Computed values

With hybrid DFT (HSE06), we obtain for monoclinic Ni2Pt4Fe3(100) (space group C2/m) (thickness t = 11.8 Å) a vacuum work function of 4.53 eV.

With DD-RSH-CAM, we obtain for orthorhombic ZnCd3S4 (space group Amm2) a theoretical widest band gap in the vicinity of the Fermi level of 2.753 eV and a theoretical occupied-unoccupied gap of 2.753 eV.

Calculations on Zn_Al (6-fold site) in orthorhombic dicalcium aluminate (space group Ima2) (1 of 8 replaced) with MS-B86bl (remark: doubtful: it includes the strain energy of another functional's geometry) yield a substitutional energy of 5.83 eV.

Calculations on tetragonal Ga2Zn6Y (space group P4/mmm) with DFT (r2SCAN) yield a density of states within about 0.4 eV of the Fermi energy of 0.221 states/eV per atom.

With OFR2, we obtain for orthorhombic AlZnNO(100) (space group Pca21) (thickness t = 13.7 Å) (remark: doubtful: it includes the strain energy of another functional's geometry) a surface formation energy of 1.70 J m⁻².

With TASK, we obtain for a sheet of CaTlBr3 (space group P21/m) (1 layer) (remark: doubtful) an effective mass of electrons of 2.05 m0.

With rVV10, we obtain for triclinic Co4Se4BrCl3 (space group P1) (remark: doubtful: it relaxed to a cell whose proportions differ from the given one's by over 8%) a K0 of 40 GPa.

Calculations on Cu substituting for Pd in Pd4NiAlP (space group P4/mmm) (1 in 16) with hybrid DFT (HSE06) yield a density of states within about 0.4 eV of the Fermi energy of 0.180 states/eV per atom.

With hybrid DFT (HSE06), we obtain for tetragonal Al2Cu3Au (space group I41/amd) (remark: doubtful: it includes the strain energy of another functional's geometry) a formation enthalpy of -0.25 eV/atom.

Calculations on neutral Se_Ga (site 1 of 4) in monoclinic Ga4TeSe3 (space group P21/m) (32-site supercell) with HSE06+D3(BJ) (remark: doubtful) yield a theoretical widest band gap in the vicinity of the Fermi level of 0.722 eV.

With DFT (r2SCAN), we obtain for Cl_O (site 3 of 3) in rhombohedral InCuO3 (space group R3m) (1 of 21 replaced) a cell length a of 3.420 Å, a unit-cell edge length c of 17.24 Å, an avg. dopant–NN distance of 2.106 Å and an atomic volume change ΔΩ/Ω0 of 3.403 %.

Calculations on neutral Y_Ir in hexagonal GaIr3Y2 (space group P63/mmc) (36-atom supercell, elemental reference states) with DFT (PBEsol) yield an energy of formation of 2.22 eV.